Calculated properties

PET-MAD-S 1.6+D3(BJ) (machine-learned potential) predicts that Hf4TiSe10 (space group C2/m) has a formation energy of -1.49 eV/atom. DFT (PBE) predicts that Sc<sub>5</sub>YN<sub>6</sub> (space group C2/m, monoclinic) has a formation energy of -1.83 eV/atom. PET-MAD-S 1.6 (machine-learned potential) predicts that Ga<sub>2</sub>In<sub>4</sub>PNAs<sub>4</sub> (space group C222, orthorhombic) has a formation energy of -0.29 eV/atom. When InN (wurtzite, P63mc) is measured, the formation enthalpy is -21 kJ/mol (298 K). DFT (PBEsol) predicts that InN (space group F-43m, cubic) has a formation energy of 0.00 eV/atom. DFT (PBEsol) predicts that Ba<sub>2</sub>SrF<sub>6</sub> (space group P-3m1, trigonal) has a formation energy of -3.91 eV/atom. PET-MAD-S 1.6 (machine-learned potential) gives InScN<sub>2</sub> (space group P4/mmm, tetragonal) a formation energy of -1.05 eV/atom. DFT-LDA gives Ir<sub>3</sub>Li (space group Imm2, orthorhombic) (remark: doubtful: it includes the strain energy of another functional's geometry) a formation energy of -0.17 eV/atom. DFT-LDA gives Cs4SnGeICl11 (space group Cm) (remark: doubtful: it includes the strain energy of another functional's geometry) a formation energy of -1.65 eV/atom. r2SCAN meta-GGA predicts that SiGe7 (space group R3) has a formation energy of 0.19 eV/atom. SevenNet-0 (machine-learned potential) gives IrNi (space group P4/mmm, tetragonal) a formation energy of 0.03 eV/atom. DFT (PBE) gives GaLuO<sub>3</sub> (space group R3c, rhombohedral) a formation energy of -2.62 eV/atom. LAK predicts that WNbTa<sub>8</sub>C<sub>10</sub> (space group P2/m, monoclinic) (remark: doubtful: it includes the strain energy of another functional's geometry) has a formation energy of -0.56 eV/atom. PET-OMat-S (machine-learned potential) gives Zn<sub>2</sub>Hg<sub>3</sub>SeTe<sub>4</sub> (space group Cm, monoclinic) a formation energy of -0.29 eV/atom. PBE+D3(BJ) predicts that a two-dimensional crystal of WTa<sub>2</sub>S<sub>6</sub> (space group Cm, monoclinic) (1 layer) has a formation energy of -0.98 eV/atom. Experiment gives MoO3 (molybdite, Pnma) a formation enthalpy of -745.2 kJ/mol (298 K). DFT-LDA gives MoO<sub>3</sub> (space group P6/mmm, hexagonal) (remark: doubtful: it includes the strain energy of another functional's geometry) a formation energy of -2.18 eV/atom. DFT-LDA predicts that SnGe (space group F-43m, cubic) (remark: doubtful: it includes the strain energy of another functional's geometry) has a formation energy of 0.03 eV/atom. DFT (PBE) gives Pt<sub>2</sub>GeSi (space group P2<sub>1</sub>/m, monoclinic) a formation energy of -0.56 eV/atom. DFT (PBEsol) gives Cu<sub>2</sub>Pt<sub>3</sub>Co (space group P3m1, trigonal) a formation energy of -0.04 eV/atom. DFT (PBE) gives CeZr3O8 (space group Pm-3m) a formation energy of -3.38 eV/atom. PET-MAD-S 1.6 (machine-learned potential) predicts that SnNbS<sub>4</sub> (space group P2/m, monoclinic) (remark: doubtful: it includes the strain energy of another functional's geometry) has a formation energy of -0.80 eV/atom. DFT-LDA gives Li9Al4 (space group P-1) (remark: doubtful: it includes the strain energy of another functional's geometry) a formation energy of -0.17 eV/atom. DFT (PBE) gives Ru<sub>3</sub>Co (space group Pm-3m, cubic) a formation energy of 0.15 eV/atom. DFT (PBE) predicts that SnInPd (space group P3m1, trigonal) has a formation energy of -0.26 eV/atom. DFT (PBEsol) predicts that TiZrSi<sub>4</sub> (space group Amm2, orthorhombic) has a formation energy of -0.71 eV/atom. PET-OMAD-S (machine-learned potential) predicts that Ag<sub>4</sub>SrBaAs<sub>4</sub> (space group I4<sub>1</sub>/amd, tetragonal) has a formation energy of -0.47 eV/atom. revPBE gives ZrHfSe<sub>2</sub>Te<sub>2</sub> (space group P2/m, monoclinic) (remark: doubtful: it includes the strain energy of another functional's geometry) a formation energy of -1.05 eV/atom. r2SCAN meta-GGA predicts that PbSnZr<sub>2</sub>Ba<sub>4</sub>O<sub>12</sub> (space group I4/mmm, tetragonal) (remark: doubtful: it includes the strain energy of another functional's geometry) has a formation energy of -2.96 eV/atom. MS2 predicts that AlCrTaC (space group P-3m1, trigonal) (remark: doubtful: it includes the strain energy of another functional's geometry) has a formation energy of -0.24 eV/atom. PET-OMat-S (machine-learned potential) predicts that CuNiSi (space group F-43m, cubic) has a formation energy of -0.09 eV/atom. WC predicts that Ti3Co2NiSi3 (space group Amm2) (remark: doubtful: it includes the strain energy of another functional's geometry) has a formation energy of -0.84 eV/atom. r2SCAN meta-GGA predicts that BiBa<sub>2</sub>SbO<sub>4</sub>Cl<sub>2</sub> (space group Amm2, orthorhombic) (remark: doubtful: it includes the strain energy of another functional's geometry) has a formation energy of -2.31 eV/atom. DFT (PBE) predicts that Sb<sub>3</sub>N<sub>5</sub> (space group Cmcm, orthorhombic) (remark: doubtful: it includes the strain energy of another functional's geometry) has a formation energy of 0.75 eV/atom.